First-principles data

Task: estimate the DFT (PBEsol) result for a two-dimensional (2D) nanosheet of PtPdSe2S2 (in-plane strain: +1.6%, biaxial).
Answer: E_vac − E_VBM 5.50 eV

Q: What does DFT (PBEsol) give for a sheet of MnCdCl4?
A: The E_vac − E_VBM is 6.27 eV.

Task: estimate the DFT (PBEsol) result for a sheet of In4AlGaS6 (remark: doubtful).
Answer: E_vac − E_VBM 6.39 eV

Task: estimate the DFT (PBE) result for a two-dimensional (2D) nanosheet of Zr2PtSe6.
Answer: E_vac − E_VBM 5.53 eV